Computed values

1. rhombohedral Ga₄Ge in R-3m: LDA density 5.250 g/cm³, mean distance to the nearest neighbour 2.395 Å, lattice constant a 8.230 Å, lattice constant c 17.06 Å, mean distance from the Ga site to its 6 nearest neighbours 2.552 Å